Calculations on tetragonal LaRu₂Ga₂C (space group P4/mmm, #123) with r²SCAN yield a La 5d partial density of states at the Fermi level per eV per La atom of 1.16, a La 4f partial density of states at the Fermi level per eV per La atom of 0.10, a Ru 4d partial density of states at the Fermi level per eV per Ru atom of 0.66, a Ga 4s partial density of states at the Fermi level per eV per Ga atom of 0.044, a Ga 4p partial density of states at the Fermi level per eV per Ga atom of 0.34 and a C 2p partial density of states at the Fermi level per eV per C atom of 0.26.

With r²SCAN, we obtain for Pd4InSi (space group Pnma) a Pd 4d partial density of states at the Fermi level per eV per Pd atom of 0.19, an In 5s partial density of states at the Fermi level per eV per In atom of 0.089, an In 5p partial density of states at the Fermi level per eV per In atom of 0.35 and a Si 3p partial density of states at the Fermi level per eV per Si atom of 0.36.

Calculations on monoclinic Sr₃Au₃Ga₈ (space group C2/m, #12) with r²SCAN yield a Sr 4d partial density of states at the Fermi level per eV per Sr atom of 0.31, an Au 5d partial density of states at the Fermi level per eV per Au atom of 0.087, a Ga 4s partial density of states at the Fermi level per eV per Ga atom of 0.059 and a Ga 4p partial density of states at the Fermi level per eV per Ga atom of 0.29.

Calculations on tetragonal Sr₂La₄Mg₂RuO₁₂ (space group P4/nmm, #129) with r²SCAN yield a Sr 4d partial density of states at the Fermi level per eV per Sr atom of 0.024, a La 5d partial density of states at the Fermi level per eV per La atom of 0.002, a La 4f partial density of states at the Fermi level per eV per La atom of 0.001, a Ru 4d partial density of states at the Fermi level per eV per Ru atom of 0.92 and an O 2p partial density of states at the Fermi level per eV per O atom of 0.034.

With r²SCAN, we obtain for Ca2InSnN (space group P4/mmm) a Ca 3d partial density of states at the Fermi level per eV per Ca atom of 0.16, an In 5s partial density of states at the Fermi level per eV per In atom of 0.073, an In 5p partial density of states at the Fermi level per eV per In atom of 0.095, a Sn 5s partial density of states at the Fermi level per eV per Sn atom of 0.009, a Sn 5p partial density of states at the Fermi level per eV per Sn atom of 0.78 and a N 2p partial density of states at the Fermi level per eV per N atom of 0.17.

With r²SCAN, we obtain for hexagonal ZrTa₂ (space group P6₃/mmc, #194) a Zr 4d partial density of states at the Fermi level per eV per Zr atom of 1.64 and a Ta 5d partial density of states at the Fermi level per eV per Ta atom of 1.11.

Calculations on orthorhombic Ti₂In (space group Cmcm, #63) with r²SCAN yield a Ti 3d partial density of states at the Fermi level per eV per Ti atom of 0.67, an In 5s partial density of states at the Fermi level per eV per In atom of 0.007 and an In 5p partial density of states at the Fermi level per eV per In atom of 0.13.

With r²SCAN, we obtain for rhombohedral Pd₃PtIn₄ (space group R3, #146) a Pd 4d partial density of states at the Fermi level per eV per Pd atom of 0.17, a Pt 5d partial density of states at the Fermi level per eV per Pt atom of 0.24, an In 5s partial density of states at the Fermi level per eV per In atom of 0.086 and an In 5p partial density of states at the Fermi level per eV per In atom of 0.28.

With r²SCAN, we obtain for tetragonal Sr₂CaSn₉ (space group P4/mmm, #123) a Sr 4d partial density of states at the Fermi level per eV per Sr atom of 0.17, a Ca 3d partial density of states at the Fermi level per eV per Ca atom of 0.16, a Sn 5s partial density of states at the Fermi level per eV per Sn atom of 0.022 and a Sn 5p partial density of states at the Fermi level per eV per Sn atom of 0.20.

Calculations on monoclinic Mo₃Al₄Si₂ (space group C2, #5) with r²SCAN yield a Mo 4d partial density of states at the Fermi level per eV per Mo atom of 1.14, an Al 3p partial density of states at the Fermi level per eV per Al atom of 0.13 and a Si 3p partial density of states at the Fermi level per eV per Si atom of 0.13.

With r²SCAN, we obtain for orthorhombic Ta₂VRh₅ (space group Pbam, #55) a Ta 5d partial density of states at the Fermi level per eV per Ta atom of 0.28, a V 3d partial density of states at the Fermi level per eV per V atom of 0.98 and a Rh 4d partial density of states at the Fermi level per eV per Rh atom of 0.34.

Calculations on orthorhombic Cu₃Te₂S (space group Cmcm, #63) with r²SCAN yield a Cu 3d partial density of states at the Fermi level per eV per Cu atom of 0.22, a Te 5s partial density of states at the Fermi level per eV per Te atom of 0.007, a Te 5p partial density of states at the Fermi level per eV per Te atom of 0.42 and a S 3p partial density of states at the Fermi level per eV per S atom of 0.30.

With r²SCAN, we obtain for trigonal NiIr₂ (space group P3̄m1, #164) a Ni 3d partial density of states at the Fermi level per eV per Ni atom of 1.24 and an Ir 5d partial density of states at the Fermi level per eV per Ir atom of 0.88.

With r²SCAN, we obtain for Tl8Pb (space group I4/mmm) a Tl 6s partial density of states at the Fermi level per eV per Tl atom of 0.088, a Tl 6p partial density of states at the Fermi level per eV per Tl atom of 0.31, a Pb 6s partial density of states at the Fermi level per eV per Pb atom of 0.052 and a Pb 6p partial density of states at the Fermi level per eV per Pb atom of 0.45.

Calculations on tetragonal VMo₄Cr (space group P4/mmm, #123) with r²SCAN yield a V 3d partial density of states at the Fermi level per eV per V atom of 0.49, a Mo 4d partial density of states at the Fermi level per eV per Mo atom of 0.41 and a Cr 3d partial density of states at the Fermi level per eV per Cr atom of 0.77.

Calculations on cubic Ca₆Ag₁₆N (space group Im3̄m, #229) with r²SCAN yield a Ca 3d partial density of states at the Fermi level per eV per Ca atom of 0.26, an Ag 4d partial density of states at the Fermi level per eV per Ag atom of 0.035 and a N 2p partial density of states at the Fermi level per eV per N atom of 0.13.